1. monoclinic Rb2GeS3 (C2/m), point defect S_Ge: r2SCAN+rVV10 with HSE06 band edges number of unpaired spins in charge state +2 0.00, number of unpaired spins in charge state +1 1, number of unpaired spins in charge state 0 0.00, number of unpaired spins in charge state -1 1, number of unpaired spins in charge state -2 0.00
2. rhombohedral BaZr4(PO4)6 (R-3), point defect V_O, crystallographic site 18f, atomic coordinates (-0.02, 0.18, 0.8): r2SCAN with HSE06 band edges number of unpaired spins in charge state +2 0.00, number of unpaired spins in charge state 0 0.00, number of unpaired spins in charge state -1 1
3. HgBeSe2 (I-42d), Eu on Hg's site: r2SCAN with HSE06 band edges number of unpaired spins in charge state +1 6, number of unpaired spins in charge state 0 7
4. Sr2CaP2 (Ibam), interstitial Ca: r2SCAN+rVV10 with HSE06 band edges (remark: further charges may be stable) number of unpaired spins in charge state +2 0.00, number of unpaired spins in charge state +1 1, number of unpaired spins in charge state 0 2
5. Ca2MgO3 (P-3m1), Li on Mg's site: r2SCAN with HSE06 band edges (remark: further charges may be stable) number of unpaired spins in charge state 0 1, number of unpaired spins in charge state -1 0.00
6. monoclinic Zn4V2O9 (P2_1), point defect Li_Zn, Wyck. 2a, frac. coords. 0.26 0.38 0.74: r2SCAN with HSE06 band edges number of unpaired spins in charge state +1 0.00, number of unpaired spins in charge state 0 1, number of unpaired spins in charge state -1 0.00
7. Cu2HgSiS4 (Pmn21), N on S's site, site 2a at 0 0.36 0.09: r2SCAN with HSE06 band edges (remark: further charges may be stable) number of unpaired spins in charge state 0 1, number of unpaired spins in charge state -1 0.00
8. B1 barium oxide, point defect N_O: r2SCAN with HSE06 band edges number of unpaired spins in charge state +3 2, number of unpaired spins in charge state +1 0.00, number of unpaired spins in charge state 0 1, number of unpaired spins in charge state -1 0.00
9. orthorhombic GaVO4 (gallium vanadate) (Cmcm), point defect Cl_O, crystallographic site 8f, atomic coordinates (0, 0.24, 0.03): r2SCAN with HSE06 band edges (remark: further charges may be stable) number of unpaired spins in charge state +1 0.00, number of unpaired spins in charge state 0 1
10. monoclinic Mg5CdO6 (C2/m), point defect N_O, Wyckoff 4i, at 0.24 0 0.77 in direct coordinates: r2SCAN with HSE06 band edges number of unpaired spins in charge state +1 2, number of unpaired spins in charge state 0 1, number of unpaired spins in charge state -1 0.00
11. Na4MgTeO6 (C2), interstitial H: r2SCAN with HSE06 band edges number of unpaired spins in charge state +1 0.00, number of unpaired spins in charge state 0 1, number of unpaired spins in charge state -1 0.00
12. CaMg3GeN4 (Cm), Ca vacancy: r2SCAN with HSE06 band edges number of unpaired spins in charge state -1 1, number of unpaired spins in charge state -2 0.00
13. wurtzite BP (P63mc), interstitial P: r2SCAN with HSE06 band edges number of unpaired spins in charge state +1 0.00, number of unpaired spins in charge state 0 1, number of unpaired spins in charge state -1 0.00
14. triclinic Al17O21N3 (P1), point defect V_O, Wyck. 1a, frac. coords. 0.84 0.58 0.82: r2SCAN with HSE06 band edges (remark: further charges may be stable) number of unpaired spins in charge state +2 0.00, number of unpaired spins in charge state +1 1, number of unpaired spins in charge state 0 0.00
15. orthorhombic Zr3O3N2 (Cmcm), point defect V_O, crystallographic site 8f, atomic coordinates (0, 0.04, 0.12): r2SCAN with HSE06 band edges (remark: further charges may be stable) number of unpaired spins in charge state +2 0.00, number of unpaired spins in charge state +1 1, number of unpaired spins in charge state 0 0.00
16. orthorhombic Sr3WN4 (Pmn2_1), point defect V_W: r2SCAN with HSE06 band edges number of unpaired spins in charge state +3 1, number of unpaired spins in charge state +2 0.00, number of unpaired spins in charge state +1 1, number of unpaired spins in charge state 0 0.00, number of unpaired spins in charge state -1 1, number of unpaired spins in charge state -2 0.00
17. cubic LiAlGe (F-43m), point defect V_Al: r2SCAN with HSE06 band edges (remark: further charges may be stable) number of unpaired spins in charge state -1 2, number of unpaired spins in charge state -2 1
18. tetragonal Ba3Hf2O7 (I4/mmm), point defect Nb_Hf: r2SCAN with HSE06 band edges (remark: further charges may be stable) number of unpaired spins in charge state +1 0.00, number of unpaired spins in charge state 0 1, number of unpaired spins in charge state -1 2, number of unpaired spins in charge state -2 3
19. monoclinic GeIrSe (P2_1), point defect I_Se, Wyck. 2a, frac. coords. 0.15 0.75 0.62: r2SCAN with HSE06 band edges (remark: further charges may be stable) number of unpaired spins in charge state +1 0.00, number of unpaired spins in charge state 0 1
20. hexagonal K2HfH6 (P-62m), point defect Sr_K: r2SCAN with HSE06 band edges (remark: further charges may be stable) number of unpaired spins in charge state +1 0.00, number of unpaired spins in charge state 0 1
21. monoclinic RbC4N5 (P2_1/c), point defect S_N, atomic position 4e: 0.12, 0.63, 0.91: r2SCAN with HSE06 band edges (remark: further charges may be stable) number of unpaired spins in charge state +1 0.00, number of unpaired spins in charge state 0 1
22. trigonal ZrMo2O8 (zirconium molybdate) (P-3m1), point defect V_O, 2d position, fractional coordinates 1/3, 2/3, 0.62: r2SCAN+rVV10 with HSE06 band edges (remark: further charges may be stable; The perfect crystal gains by a distortion that a defect or a carrier set off in another calculation, so it is probably unstable at 0 K, and these numbers are for the undistorted form) number of unpaired spins in charge state +2 0.00, number of unpaired spins in charge state +1 1, number of unpaired spins in charge state 0 0.00
23. CdBe2Se3 (Fdd2), In on Cd's site: r2SCAN with HSE06 band edges number of unpaired spins in charge state +1 0.00, number of unpaired spins in charge state 0 1, number of unpaired spins in charge state -1 0.00
24. SrCa4O5 (C2/m), La on Sr's site: r2SCAN with HSE06 band edges (remark: further charges may be stable) number of unpaired spins in charge state +1 0.00, number of unpaired spins in charge state 0 1